{"formula": "amorphous AlN with one added Mg atom", "case": "charge 0, mean over cells' lowest sites", "xc": "r2SCAN+rVV10 on r2SCAN geometries", "remark": "not checked against measurements; a learned potential made the glass", "incorporation energy with respect to bulk Mg [eV]": 0.71, "solution energy relative to an isolated Mg atom [eV]": -1.10}
{"formula": "an extra Zn atom in amorphous Al2SiO5", "case": "charge +2, Fermi level at mid-gap, mean over cells' lowest sites", "xc": "PBEsol on r2SCAN geometries", "remark": "not checked against measurements; a learned potential made the glass", "incorporation energy with respect to bulk Zn [eV]": 0.64, "solution energy relative to an isolated Zn atom [eV]": -0.95}
{"formula": "CoSi2", "sg": "Fm-3m", "case": "Na_i", "xc": "RPBE on r2SCAN geometries", "remark": "not checked against measurements", "E_sol(Na) vs. bulk Na [eV]": 3.08}
{"formula": "single Al impurity atom in a bond-switched amorphous SiO2 network at ordinary density", "case": "charge 0, mean over cells' lowest sites", "xc": "r²SCAN", "remark": "not checked against measurements; the glass is a bond-switching model", "incorporation energy with respect to bulk Al [eV]": 1.75, "solution energy relative to an isolated Al atom [eV]": -1.84}